Calculated properties

NiSi2 (Fm-3m), Ca on Ni's site by r²SCAN => partial charge on calcium from Bader analysis 1.18 e, local magnetic moment on Ca 0 Bohr magnetons, V_rel 21.2 Å³, nearest Ca–Si separation 2.58 Å, nearest Ca–Ni separation 2.99 Å